Computed values

crystal	symmetry	case	method	remark	result
V_O defect in amorphous In-Hf-Zn oxide, In/Hf/Zn = 3/1/2	-	mean across sites, E<sub>F</sub> at CBM, reservoir ½O<sub>2</sub>	HISS	a learned potential made the glass; not checked against measurements; some of its traps are shallow in r2SCAN, and may ionise in a larger cell; at some sites another trap is over 1 eV lower	formation energy of the defect in the 0 charge state 4.18 eV
germanium	-	substitutional tellurium impurity, defect charge +1, spin moment 1 μ<sub>B</sub>, 1×10²⁰ defects per cm³, phonon-electron scattering not included	HSE06 (partly with r²SCAN force constants) + T-matrix and Boltzmann transport	the same calculation in r2SCAN missed its lab check on dopants that give free carriers; leaves out scattering by the defect's spin or reorientation; from a small supercell, whose images affect the defect strongly	mean rate of pure mass-difference scattering of phonons by defects at 0.5 THz 0.0062 ns⁻¹; mean rate of pure mass-difference scattering of phonons by defects at 1 THz 0.12 ns⁻¹; mean rate of pure mass-difference scattering of phonons by defects at 1.5 THz 1.1 ns⁻¹; mean rate of pure mass-difference scattering of phonons by defects at 2 THz 12 ns⁻¹; mean rate of pure mass-difference scattering of phonons by defects at 3 THz 10 ns⁻¹; mean rate of pure mass-difference scattering of phonons by defects at 4 THz 4.2 ns⁻¹
indium gallium oxide (amorphous, 2 In per 1 Ga)	-	Ga atom (bonded to 5 O; 3.71 Å from the defect) at an O vacancy holding one H (charge -1; as H on metal; the missing O was bonded to 2 In and 2 Ga; nearest metals In at 1.9 Å, Ga at 1.9 Å, Ga at 2.1 Å, In at 2.6 Å and Ga at 3.5 Å)	LAK on r²SCAN geometries	such values missed their lab check; a learned potential made the glass; metals trap two of the electrons, and in HSE06 such forms are almost never as stable as charge +1	⁷¹Ga NMR quadrupolar coupling parameter C_Q 27.4 MHz
ZrSiO4	I41/amd	vacancy of O next to interstitial H, charge -2, spin 1/2, about C1 symmetry, nucleus: Si with 4 O at 1.59 to 1.64 Å, 3.23 Å from the atom with the most spin	DD-PBE0 on HSE06 geometries	the isotropic part lacks core polarization	A<sub>iso</sub>(²⁹Si) -10.6 MHz; ²⁹Si anisotropic HFCC A<sub>aniso</sub> (A∥ = A<sub>iso</sub> + 2A_aniso) -0.86 MHz
layered hexagonal (held flat) GaN with Mg on 16.7% of the cation sites and Ti on 16.7% of the cation sites	-	clamped to the wurtzite phase's (0001) plane at +2% biaxial strain, one quasi-random Ga32Mg8Ti8N48 cell	r²SCAN+rVV10	not checked against measurements	a lattice parameter 3.293 angstrom; c-axis length 4.657 angstrom
two-layer ZrSSe on SnS<sub>2</sub> heterostructure in the AbC BaC stacking, with Se-Zr-S sequence from the bottom in the top layer	-	stacking listed bottom to top, anions in uppercase, layers strained to a common in-plane lattice constant	HSE06 on r²SCAN+rVV10 geometries	not checked against measurements	calculated band-gap energy 1.33 eV
hydroxylated anatase TiO<sub>2</sub>(001) surface (4.7 terminal OH/nm²)	-	N atom (bonded to 3 C, and to Ti of the surface) of intact adsorbed NEt3, adsorption density 0.78 nm⁻²	PBEsol ΔSCF on r²SCAN+rVV10 geometries	the real surface's full reconstruction is left out; at best metastable, as a reacted form is lower	N 1s BE (vs. E<sub>vac</sub> of the adsorbate-free surface, one-point calibration to experiment) 404.69 eV
ligand-exchange pathway from SiCl(CH<sub>3</sub>)<sub>3</sub> + GeH<sub>4</sub> to SiH(CH<sub>3</sub>)<sub>3</sub> + GeH<sub>3</sub>Cl in the gas phase	-	-	ωB97M-V//ωB97X-D3(BJ)	-	Eckart-barrier tunneling enhancement factor at the highest saddle point at 100 °C 1; Eckart-barrier tunneling enhancement factor at the highest saddle point at 200 °C 1; Eckart-barrier tunneling enhancement factor at the highest saddle point at 300 °C 1; Eckart-barrier tunneling enhancement factor at the highest saddle point at 400 °C 1